According to DFT-r2SCAN, a Cd-on-Sb substitution (Cd_Sb) in BaCuSbSe₃ (P1̄, triclinic) (1 in 6) has a lattice constant a of 4.147 Å, a lattice constant b of 8.930 Å, a lattice constant c of 9.220 Å, a mean distance from the doped site to its 6 nearest neighbours of 2.860 Å and a change in volume per atom of 0.476 %. According to PET-MAD-S 1.6 (machine-learned potential), a Sb-on-Zn substitution (Sb_Zn) (site 4 of 4) in HgZn₂Te₃ (Pm, monoclinic) (1 in 8) has a substitution energy of 2.05 eV. According to DFT-HSE06, a vanadium-on-Pt substitution in PtTe (R3̄m, rhombohedral) (1 in 14) has a density of states within about 0.4 eV of the Fermi level of 0.377 states/eV per atom. At the rVV10 level, a Fe-on-B substitution (Fe_B) in h-BN (1 in 24) shows a net spin moment of the cell of 5 μB and a largest spin moment on one atom of 3.332 μB. At the DFT-HSE06 level, an Al-on-Ga substitution (Al_Ga) in NaIn₂GaF₆ (Fm3̄m, cubic) (1 in 4) shows a substitution energy of -3.58 eV. According to DFT-r2SCAN, TaRuCu₂Pt₂ (Imm2, orthorhombic) has a volume of 14.4 Å³ per atom. According to DFT (LDA), the alpha-Zr₂N₂S(112̄0) surface (5.4 Å film) (remark: doubtful: it includes the strain energy of another functional's geometry) has a surface energy of 1.94 J/m². According to HSE06+D3(BJ), Nb10SeO3 (Amm2) has a formation energy of -0.85 eV per atom. At the SevenNet-0 (machine-learned potential) level, the Pt₄Ni₃Sn(100) surface (I4/mmm, tetragonal) (5.8 Å film) shows a surface energy of 1.63 J/m². According to DFT-PBEsol, the BaVAsO₆(112̄0) surface (P312, trigonal) (10.0 Å film) has an ionization energy of 7.42 eV. At the optB86b-vdW level, a Pb-on-Zr substitution (Pb_Zr) in 1T-ZrTe₂ (P3̄m1, trigonal) (11.1% Pb) shows a density of states within about 0.4 eV of the Fermi level of 0.384 states/eV per atom. According to DFT-PBEsol, a Zr-on-Nb substitution (Zr_Nb) (site 1 of 5) in Nb₁₄ZnSn (P4/mmm, tetragonal) (1 in 28) has a density of states within about 0.4 eV of the Fermi level of 1.047 states/eV per atom. At the HSE12s level, the Pd₅AgSn₃(101̄0) surface (P6₃/mcm, hexagonal) (13.7 Å film) (remark: doubtful: it includes the strain energy of another functional's geometry) shows a surface energy of 1.03 J/m². At the DFT-PBEsol level, the (001) surface of ScAu8Ga2 (C2/m) (13.0 Å film) shows a work function of 4.43 eV. At the DFT-HSE06 level, the Cd₂SeTe(010) surface (Cm, monoclinic) (11.1 Å film) shows a calculated band gap of 2.07 eV. According to DFT-r2SCAN, an Ag-on-Ca substitution (Ag_Ca) in CaSO₄ (I4₁/a, tetragonal) (1 in 8) has a substitution energy of 8.63 eV. According to HSE12s, the (010) surface of BaCu2Ga5 (Immm) (7.1 Å film) (remark: doubtful: it includes the strain energy of another functional's geometry) has a surface energy of 0.90 J/m². At the DFT-HSE06 level, Hf₂V₃Mo₂ (C2/m, monoclinic) shows a calculated band gap of 0.00 eV. According to DFT-PBEsol, a film with its surfaces parallel to the (100) planes of SmCoGe (about 11 Å thick, with Si for the outermost Ge) (remark: doubtful) has a density of states within about 0.2 eV of the Fermi level of 3.343 states/eV per atom, a spin polarisation near the Fermi level of 85.80 % and a largest spin moment on one atom of 5.586 μB. According to DFT-r2SCAN, Zr2Mo3Ir (P63/mmc) has a calculated band gap of 0.00 eV. According to SCAN0, a neutral K-on-Ba antisite defect (K_Ba) in KBa₂O₆I (R3̄, rhombohedral) (30-atom cell) has a calculated widest gap near the Fermi level of 4.456 eV, a calculated gap between filled and empty levels of 0.740 eV, a net spin moment of the cell of 1 μB and a largest spin moment on one atom of 0.220 μB. According to DFT-r2SCAN, the CoPt₂Pd(112̄0) surface (R3̄m, rhombohedral) (5.4 Å film) has a magnetic moment of 0.87 μB per atom. At the r2SCAN-L level, a Mg-on-Ti substitution (Mg_Ti) (site 2 of 3) in Ti₄Mo₃Al₉ (P4/mmm, tetragonal) (1 in 8) (remark: doubtful: it includes the strain energy of another functional's geometry) shows a substitution energy of 0.90 eV. At the SevenNet-l3i5 (machine-learned potential) level, a Pb-on-In substitution (Pb_In) (site 1 of 2) in ScInAlN₃ (P3m1, trigonal) (1 in 6) shows a substitution energy of 1.60 eV.